First-principles data

Task: estimate the HSE06 on r²SCAN geometries result for an O atom (bonded to 1 In, 2 Ga and 1 Zn at 1.91 to 2.23 Å) in a-InGaZnO₄ (cooling rate 3 K/ps) (pristine, quenched model 1) (remark: such values missed their lab check; a learned potential made the glass).
Answer: ¹⁷O C_Q -2.95 MHz